Calculated properties

Te4Se5 in P1, P1 order with 22% unlike pairs by DFT-PBEsol -> V/N 27.6 Å³/atom
In2Ga3N5 in R3m, -1% biaxial strain in the (0001) plane by SevenNet-l3i5+D3(BJ) (machine-learned potential) -> strain energy Es 2.691 meV per atom, half-trace of the in-plane stress tensor (compression negative) -3.322 GPa
CN3Ti4 in Cmmm, #65, +1.6% uniaxial strain along [001] by GFN1-xTB (tight binding) -> strain energy Es 2.246 meV per atom, uniaxial stress σ (positive in tension) 4.531 GPa
Ni3SbSn3 in Cm, #8, +1.5% biaxial strain in the (100) plane by vdW-DF-C09 -> electronic DOS in a window of about ±0.2 eV centered on the Fermi energy 0.451 states/eV per atom, strain energy Es 4.216 meV per atom, half-trace of the in-plane stress tensor (compression negative) 2.496 GPa
ordered CoGe0.25Si0.75 in R3, #146 by GFN1-xTB (tight binding) -> V/N 11.6 Å³/atom
AlB3GaN5 in R3m, #160, +0.75% biaxial strain in the (11-20) plane by DFT (LDA) -> calculated smallest direct gap 3.260 eV
O4TaTl in Cmc21, #36 by MACE-MPA-0 (machine-learned potential) -> lowest q = 0 optical phonon frequency ν_opt (minus sign if imaginary) 63.33 cm⁻¹
AgAuBiPd in R-3m, #166, at 5 GPa by DFT-r2SCAN -> electronic DOS in a window of about ±0.2 eV centered on the Fermi energy 0.282 states/eV per atom
ordered Sn0.5Ge0.25Si0.25O2 in Pmmm, #47, +2% biaxial strain in the (100) plane, other dimensions held by DFT-PBE -> calculated smallest direct gap 0.621 eV
TaWC in P3m1 by PET-OMAD-S (machine-learned potential) -> second-order elastic constant C44 103.2 GPa, νH 0.308, longitudinal sound velocity vl (polycrystalline) 5.208 km s⁻¹, polycrystalline shear wave velocity 2.744 km s⁻¹, Debye temperature from elastic wave velocities 389.4 K
calcite-type FeBO3 in R-3c by MACE-MPA-0 (machine-learned potential) (remark: not the ground state) -> lowest q = 0 optical phonon frequency ν_opt (minus sign if imaginary) 189.4 cm⁻¹
BrCl2CsPb perovskite in P4/mmm, #123, +1.5% uniaxial strain along [001] by DFT-PBE -> strain energy Es 1.013 meV per atom, uniaxial stress σ (positive in tension) 0.591 GPa, direction-averaged hole mass mh (harmonic mean) 0.199 m_0